Simulation summary

| crystal | functional | result |
|---|---|---|
| P hopping along Si⁰-Si²⁺-O at a Si(001)/SiO2 interface, model A (entry 50: Si-Si 2.35 Å, Si-O-Si 148°) with charge +1 | PET-MAD (a learned potential) | formation energy (references: atom in bulk crystalline Si, host with the same charge) 2.52 eV; E_mig 1.50 eV |
| B migration along the Si⁰-Si³⁺-O path at the Si(110)/SiO2 interface (model E, entry 2, Si-Si bond length 2.30 Å, Si-O-Si angle 121°) in the +1 charge state | PET-MAD (a learned potential) | formation energy (references: atom in bulk crystalline Si, host with the same charge) 2.34 eV; net energy change on hopping 0.814 eV |